Computed values

Crystal & Space group & Case & Theory & Remark & Result \\
\hline
TiCO$_4$ & Cmmm, #65 & - & PBEsol & - & density ρ 4.225 g/cm^3; average nearest-neighbor distance 1.714 Å; lattice constant a 6.120 Å; unit-cell parameter b 6.171 Å; lattice parameter c 2.578 Å; C-site bond length averaged over the 6 nearest neighbours 1.679 Å \\
Na$_2$CaOF$_2$ & P4/mmm, #123 & uniaxial strain ∥ [001]: +0.5% & PBE & - & cell volume per atom 17.0 Å^3/atom \\
ZnGeN2 & R3m & -0.8% biaxial strain in the (0001) plane & PBEsol & - & softest optical mode frequency at q = 0 (negative if unstable) 118.1 cm-1 \\
TiRu2Al & Fm-3m & on the lattice of TiNi2Al & r2SCAN & - & bulk modulus 354 GPa \\
ordered HfS$_{1.75}$Se$_{0.25}$ & Pm, #6 & - & PET-OMAD-S+D3(BJ) (machine-learned potential) & without LO-TO splitting & highest optical phonon frequency at Γ 330 cm-1 \\
Cd2BiCl & R3m & - & PBEsol & - & electronic density of states near the Fermi level (within about 0.2 eV) 0.214 states/eV per atom; mean Fermi velocity ⟨v$_F$⟩ 3.973 10⁵ m/s \\
α-Ti$_3$C$_2$Si & - & (0001) biaxial strain, ε = -1.6% & r2SCAN & - & electronic density of states near the Fermi level (within about 0.4 eV) 0.304 states/eV per atom \\
Eu$_2$CrC$_4$ & Ibam, #72 & - & PBE+U & - & lattice constant a 8.046 Å; unit-cell parameter b 10.33 Å; lattice parameter c 5.432 Å \\